First-principles data

Task: estimate the DFT-r2SCAN result for the (211) surface plane of Cu3Tb3Sb4 in I-43d, #220 (terminated by Cu over Sb, from the bulk band edges) (remark: 4f levels left out).
Answer: CBM depth below vacuum 4.67 eV

Q: What does DFT-HSE06 give for the (010) surface plane of Sr2PbO4-type Mn2GeO4 (terminated by O over Mn, from the bulk band edges)?
A: The CBM depth below vacuum is 2.94 eV.